C (carbon) in Fd-3m, no. 227, C vacancy next to a H interstitial, lowest-energy configuration for each charge state
functional: DD-r2SCAN
lowest of the three principal elastic dipole components, charge -1, Fermi level pinned to the VBM (positive = lattice dilation): 3.2 eV
middle principal elastic dipole moment at charge -1, Fermi level at VBM (sign convention: positive expands the crystal): 3.2 eV
most positive principal value of the elastic dipole tensor for charge state -1, Fermi level pinned at the VBM (positive for an expansive defect): 12.2 eV

gaseous hexane, C atom (bonded to 2 H and 2 C; the higher in binding energy of 2 such; one of 2 alike), isolated gas-phase molecule
functional: PBEsol ΔSCF on r2SCAN+rVV10 geometries
EB(C 1s) (E_vac = 0, calibrated to one experimental line): 290.48 eV
C 1s core-level shift with respect to C bound to 4 H atoms in gaseous CH4: -0.36 eV